We ran DFT-r2SCAN on a F-for-O substitution (FO) (site 1 of 7) in ThTa2O7 (C2/m, #12) (substitution level 1/28) and found that its substitution energy is 0.86 eV.
We ran WC on a P-for-S substitution (PS) in TaNb4Se2S2 (C2/m, #12) (substitution level 1/6) (remark: doubtful: it includes the strain energy of another functional's geometry) and found that its substitution energy is 0.36 eV.